Simulation summary

HSE06 hybrid DFT gives YZr₂N₃ (#139) (+1% biaxial strain in the (001) plane, other dimensions held) a density of states within about 0.2 eV of the Fermi level of 0.204 states/eV per atom, an energy relative to the unstrained cell of 4.496 meV/atom and a mean in-plane stress, positive in tension of 5.522 GPa. TASK predicts that RbAs (#63) has a density of states within about 0.2 eV of the Fermi level of 0.429 states/eV per atom. r2SCAN+D3(BJ) predicts that Re₃S₃Se₂Te (#156) has a density of states within about 0.2 eV of the Fermi level of 0.630 states/eV per atom, a spin polarisation near the Fermi level of 43.82 % and a largest spin moment on one atom of 0.857 μB. MS2 gives Y₃CoAl₃Sn₂ (#189) a density of states within about 0.2 eV of the Fermi level of 0.278 states/eV per atom. MS-PBEl gives W (#72) a density of states within about 0.2 eV of the Fermi level of 0.952 states/eV per atom. HISS+SOC predicts that Hf2ZrC2N (I4mm) has a density of states within about 0.2 eV of the Fermi level of 0.152 states/eV per atom. LAK predicts that HfSiCSn (#156) has a density of states within about 0.2 eV of the Fermi level of 0.533 states/eV per atom and a mean Fermi velocity of 3.010 10⁵ m/s. optB88-vdW predicts that Sr₂Mg₂SiGe (#99) has a density of states within about 0.2 eV of the Fermi level of 0.098 states/eV per atom.